Simulation summary

Heusler AlCo2Ti, Nb-on-Ti substitution (NbTi), 1/8 substitution | DFT (PBEsol) | average DOS within approximately ±0.4 eV of the Fermi level: 0.583 states/eV per atom | spin polarization around the Fermi energy: 38.60 % | total spin magnetic moment of the cell: 8.809 μ_B | maximum local spin moment: 0.645 μ_B
C2Hf2NTi in P3m1, #156, neutral C vacancy defect (VC) (next to 3 Hf and 3 Ti), supercell of 24 atoms | HSE06 hybrid DFT | average DOS within approximately ±0.4 eV of the Fermi level: 0.203 states/eV per atom
Heusler NbCo2Al in Fm-3m, Sb substituting for Nb, 1 in 8 | r2SCAN meta-GGA | average DOS within approximately ±0.4 eV of the Fermi level: 0.239 states/eV per atom | spin polarization around the Fermi energy: 95.37 % | total spin magnetic moment of the cell: 16 μ_B | maximum local spin moment: 1.253 μ_B
Ga5Sr2Zn3 in P-4m2, #115, neutral interstitial H atom (H_i), supercell of 30 atoms | mTASK (remark: doubtful) | average DOS within approximately ±0.4 eV of the Fermi level: 0.248 states/eV per atom
Mo3Se6Te2V in Cm, #8 | r²SCAN+rVV10 | average DOS within approximately ±0.4 eV of the Fermi level: 0.440 states/eV per atom
AgMnS4Zn2 in I-42m, #121, Br-on-S substitution (BrS), 1/16 substitution | DFT-LDA | average DOS within approximately ±0.4 eV of the Fermi level: 0.259 states/eV per atom | spin polarization around the Fermi energy: 99.13 % | total spin magnetic moment of the cell: 17 μ_B | maximum local spin moment: 3.975 μ_B
GeHf2 in I4/mcm, #140, Cd-on-Ge substitution (CdGe), 1/8 substitution | DFT (PBEsol) | average DOS within approximately ±0.4 eV of the Fermi level: 0.584 states/eV per atom
GaOTi3 in Cmcm, #63, Zr-on-Ti substitution (ZrTi) (site 2 of 2), 1/18 substitution | HSE06 hybrid DFT | average DOS within approximately ±0.4 eV of the Fermi level: 0.464 states/eV per atom
Ge2Pt3 in Cmcm, #63, Ta-on-Ge substitution (TaGe) (7-fold site), 1/12 substitution | HSE06 hybrid DFT | average DOS within approximately ±0.4 eV of the Fermi level: 0.288 states/eV per atom
AlCuPdPt in Fmmm, #69 | r²SCAN+SOC | average DOS within approximately ±0.4 eV of the Fermi level: 0.252 states/eV per atom
L12 Pt3Ag in Pm-3m, V substituting for Ag, 1 in 8 | HSE06 hybrid DFT | average DOS within approximately ±0.4 eV of the Fermi level: 0.689 states/eV per atom
Fe3O12RuSr4 in P4/mmm, #123, neutral Ru-on-Fe antisite (RuFe) (site 1 of 3), supercell of 40 atoms | optPBE-vdW (remark: doubtful: the cells may be in different spin or electronic states, so their differences needn't come from the stated change) | average DOS within approximately ±0.4 eV of the Fermi level: 0.483 states/eV per atom | spin polarization around the Fermi energy: 28.84 % | total spin magnetic moment of the cell: 25.34 μ_B